Simulation summary

CaSiB [P-6m2] by r²SCAN → density 2.75 g/cm³, energy above competing phases 97 meV/atom, cohesive energy 4.75 eV/atom, states at Fermi level 0.31 per eV per atom